Calculated properties

crystal, case, method, remark, E_vac − E_VBM [eV]
InGaS₂, "2D sheet, uniaxial strain of +3% in the sheet plane, transverse to the shortest primitive vector, no Poisson relaxation", MS2, doubtful, 6.30
hafnium diselenide, 2D sheet, LDA, -, 5.57
NiClI, 2D sheet, LAK, doubtful, 5.20
SiGeS2Se2, sheet, MS2, -, 6.18